BN in F-43m, C on B's site next to Mg on B's site, charge -1, spin 1/2, about C1 symmetry, nucleus: N with 3 B at 1.49 to 1.50 Å, 2.09 Å from the atom with the most spin by DD-PBE0 on HSE06 geometries (remark: this charge is never the stable one) => isotropic ¹⁴N hyperfine coupling a 72.2 MHz, axial ¹⁴N hyperfine coupling b (A∥ = a + 2b) 9.95 MHz, quadrupole coupling eQVzz/h of ¹⁴N -1.67 MHz, net spin on the atom (in its Voronoi cell) 0.178 electrons
hydroxylated ZrO2(-111) of the monoclinic phase, with 4.5 bridging OH groups per nm², reaction O-H* + ZnEt2 → O-ZnEt* + C2H6 (first ligand exchange), in-plane supercell area of 1.33 nm² by rev-vdW-DF2//r2SCAN+rVV10 (remark: r2SCAN+rVV10 missed its lab check on barriers; a higher saddle may lie on the way; a lower path may exist) => activation barrier (from the adsorbed state) 0.97 eV, transition-state energy (relative to the separated reactants) -0.13 eV, reverse barrier (from the adsorbed products) 1.25 eV, overall barrier (largest rise from any state to a later one, desorption included) 0.97 eV
Bi in the Σ5 (001) twist grain boundary of FCC Cu, one segregated atom for every 0.64 nm² of boundary by PBEsol (remark: the same calculation in r2SCAN missed its lab check) => segregation energy from a substitutional site in bulk Cu (negative if bound) (most stable site) -1.10 eV
Nb4N3 in I4/mmm, Ga_Nb, lowest-energy inequivalent site, rich limits bounded by the elemental phases or spontaneous vacancy formation, competing compounds not considered by optB86b-vdW on r2SCAN geometries (remark: not checked against measurements) => solution energy (Nb-rich, Ga from bulk Ga) 2.67 eV, solution energy (N-rich, Ga from bulk Ga) 0.66 eV
surface-mediated loss of the CH3C(CH3)O ligand, Ti(CH3C(CH3)O)* → Ti* + CH3C(CH3)O*, on Si/Ti-terminated Ti5Si3(0001) by optB88-vdW//rev-vdW-DF2 (remark: the same calculation in rev-vdW-DF2 missed its lab check) => activation barrier from the adsorbed reactant 0.56 eV
a shorted capacitor of polar (Pca21) Hf0.5Zr0.5O2 (001) between Ti-ended TiN(111) electrodes, 8 cation planes thick, ordered alloy, rock-salt TiN strained to fit the film, abrupt single-domain model, polarization counted from cubic fluorite, with W in place of all the outermost cations and 1 O added for each outermost cation at its top interface, at the top electrode by RPBE on r2SCAN+rVV10 geometries (remark: the same calculation in r2SCAN+rVV10 missed its lab check; sensitive to spin; includes any change in the interface's bonding) => change in the electron barrier on polarization switching (pointing away from the electrode minus toward it) -0.09 eV
the aqueous reaction HF + Ga(OH)2(NHGaF(OH)(H2O))(H2O) → Ga(OH)2(NH2)(H2O) + GaF2(OH)(H2O), undissociated molecules at 1 mol/L in pure water, no explicit solvent by r2SCAN-D4/SMD//B3LYP-D4 (remark: checked against only a few measurements; the continuum hydrates HF too weakly) => Gibbs energy of reaction at 25 °C -38.1 kJ/mol
NiSi in Pnma, interstitial hydrogen paired with off-centre substitutional oxygen on the nickel site, MnP-type, 96 sites, 2.02 Å separation, no host atom shared as a neighbour, H surrounded by 1 Ni and 2 Si, O by 3 Si by RPBE on rescaled r2SCAN geometries (remark: not checked against measurements; may include binding to the vacancy beside O) => binding energy (positive if they attract) 0.394 eV
surface decomposition of MoOBr4* to MoOBr3* + Br* on the Si termination of Mo5Si3(110) by harmonic transition-state theory on optB88-vdW//rev-vdW-DF2 (remark: the same calculation in rev-vdW-DF2 missed its lab check on barriers) => log10 of the forward rate constant in s⁻¹ (200 °C) 12.0, log10 of the forward rate constant in s⁻¹ (300 °C) 12.1, log10 of the forward rate constant in s⁻¹ (400 °C) 12.2, log10 of the backward rate constant in s⁻¹ (300 °C, per site at unit coverages) 1.1, log10 of the reaction probability per collision from the gas (300 °C) 0.0
Al in Fm-3m, kink on the close-packed B-type step (triangular microfacet) on the (111) surface, non-reconstructed (9 11 5) vicinal slab, 7.1 Å kink separation, 8.2 Å terrace width, mean for 9-coordinate aluminum atoms counting bonds up to 3.41 Å by PBEsol => outward displacement from the bulk site (normal to the vicinal surface) 0.00 Å, mean change in its bond lengths from the bulk -0.6 %
SiH2I2* dissociating to SiH2I* + I* on Co/Si-terminated CoSi(100) at 2.6 acac/nm², 1.56 nm² cell, acac: acetylacetonate by rev-vdW-DF2 (remark: this method missed its lab check on clean surfaces' barriers; the clean surface's cell may differ in width) => energy of the transition state less that on the clean surface, both relative to the gas 1.55 eV
B3 AlP, Pd_Al by r2SCAN (remark: the spin is unsure) => unpaired electrons (charge -1) 2, unpaired electrons (charge -2) 1, local moment on the Pd atom (charge -1, in its PAW sphere) 0.65 μB, local moment on the Pd atom (charge -2, in its PAW sphere) 0.36 μB